At the r2SCAN with HSE06 band edges level, a Co dopant on a Cu site (Co_Cu) in tetragonal Rb2Cu2TiS4 (P4_2/mcm, #132) (growth conditions giving the lowest defect formation energy) (remark: further charges may be stable) shows a formation energy with Fermi level in mid gap of 0.01 eV.
According to r2SCAN+rVV10 with HSE06 band edges, a Ti dopant on a vanadium site (Ti_V) in monoclinic V2O3(SeO3)2 (P2_1/c, #14) (atomic position 4e: 0.39, 0.13, 0.63) has a zero phonon line (electron capture at charge 0) of 2.31 eV, a relaxation energy (electron capture at charge 0) of 0.79 eV, a mean phonon energy (electron capture at charge 0) of 84 meV, a lower bound on the Huang Rhys factor (electron capture at charge 0) of 9.4, a classical barrier to nonradiative capture (electron capture at charge 0) of 0.73 eV and an emission peak if radiative (electron capture at charge 0) of 1.52 eV.
According to r2SCAN with HSE06 band edges, a Mg dopant on a Li site (Mg_Li) in monoclinic Li5TaO5 (C2/m, #12) (crystallographic site 4i, (x, y, z) = (0.29, 0, 0.15)) (remark: further charges may be stable) has a zero phonon line (hole capture at charge 0) of 4.70 eV, a relaxation energy (hole capture at charge 0) of 0.62 eV, a mean phonon energy (hole capture at charge 0) of 91 meV, a lower bound on the Huang Rhys factor (hole capture at charge 0) of 6.8, a classical barrier to nonradiative capture (hole capture at charge 0) of 6.71 eV and an emission peak if radiative (hole capture at charge 0) of 4.08 eV.
At the DFT-HSE06 level, the vacancy-N pair (V_O–N_O) in m-HfO2 (remark: the host may rearrange around N_O–v_O(+7); N_O–v_O(+7) may not be converged) shows a net spin moment (charge +7) of 0 μB.
According to r2SCAN with HSE06 band edges, a vacancy on the Al sublattice (V_Al) in cubic InAl3P4 (P-43m, #215) has a unpaired electrons (charge +3) of 0.00, a unpaired electrons (charge +1) of 0.00, a unpaired electrons (charge -1) of 2, a unpaired electrons (charge -2) of 1 and a unpaired electrons (charge -3) of 0.00.
According to r2SCAN+rVV10 with HSE06 band edges, a vacancy on the S sublattice (V_S) in rhombohedral CsPrS2 (R-3m, #166) (remark: further charges may be stable) has a zero phonon line (hole capture at charge +1) of 1.98 eV, a relaxation energy (hole capture at charge +1) of 0.65 eV, a mean phonon energy (hole capture at charge +1) of 22 meV, a lower bound on the Huang Rhys factor (hole capture at charge +1) of 30.3, a classical barrier to nonradiative capture (hole capture at charge +1) of 0.67 eV and an emission peak if radiative (hole capture at charge +1) of 1.32 eV.
At the DFT-HSE06 level, the tetragonal Sr2MnTe2F2(201) surface (P-4m2, #115) (top layer Sr, then a half-occupied layer of F and Te, from the bulk band edges) shows an ionization potential of 3.16 eV.
According to DFT-r2SCAN, the monoclinic Zn2Ge3O8(100) surface (C2/m, #12) (top layer Zn, then 4 O) has a surface energy of 0.59 J/m².
According to r2SCAN+rVV10, the tetragonal MgHgZn2Se4(001) surface (I-42m, #121) (top layer a half-occupied layer of Zn, then 2 Se, from the bulk band edges) has an ionization potential of 5.80 eV.
According to DFT-r2SCAN, the L21 ScCu2In(110) surface (top layer ScCu2In, then ScCu2In) has a tensile surface stress averaged over directions of 1.7 N/m.
At the r2SCAN with HSE06 band edges level, Na vacancy in Na2PtSe2 (Cmc21) (site 4a at 0 0.33 0.23, in the growth that favours it most) (remark: further charges may be stable) shows a formation energy with Fermi level in mid gap of 0.31 eV.
According to r2SCAN with HSE06 band edges, a Cl dopant on an O site (Cl_O) in monoclinic BaHf(PO4)2 (C2/m, #12) (crystallographic site 4i, (x, y, z) = (0.31, 0, 0.9)) has an emission width at 300 K (hole capture at charge -1) of 0.90 eV.